{"formula": "SiC", "sg": "P63mc", "case": "interstitial B at the Si core of the Frank partial of vacancy type, 4H polytype, Burgers vector 1/4[0001], line along ⟨11-20⟩, fault plane (0001), lowest core structure found, one defect per 12.3 Å of line", "xc": "HSE06 on r2SCAN geometries", "remark": "the same calculation in r2SCAN missed its lab check in Si; the clean core has a lower form, which was corrected for", "binding energy to the dislocation (positive = attractive) at a Fermi level 0.59 eV above the VBM [eV]": 2.67, "binding energy to the dislocation (positive = attractive) at a Fermi level 2.27 eV above the VBM [eV]": 4.85}
{"formula": "GaAs (gallium(III) arsenide)", "sg": "F-43m, No. 216", "case": "Al on Ga's site at the Ga core of the 30° Shockley partial, Burgers vector 1/6⟨112⟩, line along ⟨110⟩, glide plane (111), core structure: glide set, with its core atoms paired along the line, one defect per 16.0 Å of line", "xc": "HSE06 on r2SCAN geometries", "remark": "the same calculation in r2SCAN missed its lab check in Si", "binding energy to the dislocation (positive = attractive) at a Fermi level 0.42 eV above the VBM [eV]": 0.04, "binding energy to the dislocation (positive = attractive) at a Fermi level 1.27 eV above the VBM [eV]": 0.04}
{"formula": "InP", "sg": "F-43m", "case": "O on P's site at the P core of the 90° Shockley partial, Burgers vector 1/6⟨112⟩, line along ⟨110⟩, glide plane (111), core structure: glide set, with the double-period reconstruction, one defect per 16.7 Å of line", "xc": "HSE06 on r2SCAN geometries", "remark": "the same calculation in r2SCAN missed its lab check in Si; includes the potential of a charged line, which depends on the cell", "binding energy to the dislocation (positive = attractive) for a mid-gap Fermi level, charge state -1 at the core and +1 in the bulk [eV]": 1.13, "segregation energy to the dislocation for charge state +1, sign chosen so that positive means attraction [eV]": 0.64}
{"formula": "AlN", "sg": "P63mc", "case": "interstitial O at the threading edge (a-type) dislocation, Burgers vector 1/3⟨11-20⟩, line along [0001], glide plane (1-100), core structure: 4 ring, one defect per 10.0 Å of line", "xc": "HSE06 on r2SCAN geometries", "remark": "the same calculation in r2SCAN missed its lab check in Si; the clean core has a lower form, which was corrected for; the core shifts or is rebuilt, so it depends on the defects' spacing", "binding energy to the dislocation (positive = attractive) for a mid-gap Fermi level, charge state -1 at the core and 0 in the bulk [eV]": 4.78}